{"compound": "α-quartz SiO₂(0001) with 9.7 geminal OH groups per nm²", "system": "etch step (*O)2SiF(OH) + H2O(g) → (*O)SiF(OH)2 + *OH (H2O breaking the Si-O back bond), 1.44 nm² cell", "method": "RPBE//r²SCAN+rVV10", "remark": "r2SCAN+rVV10 missed its lab check on barriers; a higher saddle may lie on the way", "activation energy Ea, referenced to the adsorbed state [eV]": 1.84, "relative energy of the transition state, with the separated reactants as zero [eV]": 1.63, "energy barrier for the back reaction [eV]": 1.14}
{"compound": "otherwise H-terminated Si(110)", "system": "reaction GeCl4(g) → GeCl3* + Cl* (dissociative adsorption) at two bonded surface atoms (bare Si and bare Si), 1.25 nm² cell", "method": "HSE06-D3(BJ)//r²SCAN+rVV10 with a ωB97M-V cluster correction", "remark": "r2SCAN+rVV10 missed its lab check on barriers", "Ea (relative to the adsorbed state) [eV]": 0.18, "ΔE‡ measured from the infinitely separated reactants [eV]": -0.33, "activation energy for the back reaction [eV]": 2.78, "overall barrier height, largest energy difference between any state and a later, higher one [eV]": 0.18}